Simulation summary

| Crystal | Symmetry | System | Method | Remark | Result |
|---|---|---|---|---|---|
| orthorhombic Co₂PtCu₂ | Immm | - | r²SCAN | - | magnetization M 0.8 μB per atom |
| orthorhombic K₂LiGaAs₂ | Cmce | Pb_Ga center, 1/4 substitution | r²SCANh | - | total magnetization of the cell 1 μ_B; maximum atom-resolved spin moment 0.091 μ_B |
| hexagonal YCuSi(112̄0) | P6₃/mmc | film thickness 8.2 Å | r²SCAN+D3(BJ)-ATM | - | DOS within ~0.2 eV of EF 0.405 states/eV per atom |
| monoclinic Sr₂ZnPBi(010) | P2₁/m | film thickness 4.5 Å | r²SCAN+SOC | - | computed VBM–CBM gap 1.3 eV |
| ScAl3Te6 | R3 | - | r²SCAN | - | compression modulus 41 GPa |
| V4O3F5 | Imm2 | - | r²SCAN | - | lattice constant a 6.066 angstrom; unit-cell edge length b 6.852 angstrom; c-axis lattice parameter 6.461 angstrom |
| orthorhombic MnFe₂Pt₄Ni₄ | Immm | - | PBEsol | - | formation energy -0.1 eV atom⁻¹ |
| Li2SrGeS4 | I-42m | (100) surface, 6.5 Å film | HSE06 | - | VBM depth below vacuum 7.3 eV |
| monoclinic Hf₂ZrTiS₈ | Pm | 2D form, N = 2 layers | rev-vdW-DF2 | - | electron affinity χ 5.8 eV |
| hexagonal V₂ZnN | P6₃/mmc | - | PBEsol | - | volume per atom 11 A^3/atom |
| Nb2Si | I4/mcm | (101) surface, 5.9 Å film | r²SCAN+SOC | - | DOS within ~0.2 eV of EF 0.808 states/eV per atom |
| trigonal RhPCl₂ | P3m1 | 2D form, N = 2 layers | r²SCAN+D3(BJ) | - | computed minimum direct band gap 1.747 eV |
| orthorhombic Ba₅P₄(001) | Cmce | film thickness 16.7 Å | HSE06 | - | electron affinity χ 1.1 eV |
| orthorhombic InAlPAs(100) | Pmm2 | film thickness 10.2 Å | TASK | - | VBM depth below vacuum 5.5 eV |
| tetragonal Zr₂N₂O(101) | I4/mmm | film thickness 3.8 Å | HSE06 | - | computed VBM–CBM gap 4.1 eV |
| HfPt4S2Se8 | P-3m1 | - | GFN1-xTB (tight binding) | - | computed energy gap between occupied and unoccupied states 0.000 eV |
| hexagonal Au₂InSn₃ | P6̄m2 | neutral Sn_In center, 36-atom supercell, referenced to the pure elements | PET-OMAD-S (machine-learned potential) | - | formation enthalpy 0.0 eV |
| Li4CuCl5 | R3m | - | PBEsol | - | elastic constant C13 20.61 GPa; elastic constant C33 47.34 GPa; elastic constant C44 6.97 GPa; ν_VRH 0.370 |
| TiPt | - | (110)-oriented film, about 8 Å thick, with gold in place of the outermost platinum | HISS | - | computed VBM–CBM gap 0.0 eV |
| YGa3 | Pm-3m | Ca substituting for Y, 1 in 8 | r²SCAN | doubtful | DOS within ~0.4 eV of EF 0.357 states/eV per atom |
| In6Sn | R-3 | - | r²SCAN | doubtful | DOS within ~0.4 eV of EF 0.496 states/eV per atom |
| orthorhombic ordered GeSe₀.₅Te₀.₅ | Pmc2₁ | - | GLLB-SC | - | mh* (harmonic average over directions) 0.554 m_e |
| rhombohedral Mo₂Ru₅(112̄0) | R3̄m | film thickness 4.0 Å | LDA | - | vacuum work function 4.2 eV |
| rhombohedral Pb₇S₆Te | R3̄m | - | HSEsol | - | computed widest DOS gap near the Fermi level EF 0.780 eV; computed energy gap between occupied and unoccupied states 0.780 eV |